Simulation summary

Formula & Symmetry & Case & Functional & Calculated band gap [eV] \\
\hline
Br6 Cd1 Cs1 Y1 & P312 & (11-20) slab, 14.3 Å thick layer & DFT-HSE06 & 4.34 \\
Cd1 Pb5 Se6 & C2/m & - & DFT-HSE06 & 1.21 \\
Nb1 O5 V1 & P21/m & (010) slab, 7.4 Å thick layer & DFT-HSE06 & 3.48 \\
Ge3 Se3 Sn1 Te1 & Cm & (010) slab, 6.1 Å thick layer & DFT-HSE06 & 1.29 \\
Mo2 Ru1 Te4 & P-1 & (010) slab, 13.9 Å thick layer & DFT-HSE06 & 0.73 \\
As2 Ga5 P1 Sb2 & I-4m2 & (100) slab, 6.2 Å thick layer & optB88-vdW & 0.00 \\
Cd1 H3 I3 S1 & P1 & isolated sheet, 4 layers thick & HISS & 2.31 \\
In3GaV4O16 & C2 & - & DFT-HSE06 & 3.12 \\
BaIrNiZn & R3m & (11-20) surface, 4.3 Å film & r²SCAN+rVV10 & 0.00 \\
Ga1 La2 Ni1 Si2 & Imm2 & (100) slab, 6.2 Å thick layer & DFT-r2SCAN & 0.00 \\
Pd5 Pt1 & C2/m & (010) slab, 16.5 Å thick layer & DFT-HSE06 & 0.00 \\
Ca2AlGeAs & P21/m & - & DFT-r2SCAN & 0.17 \\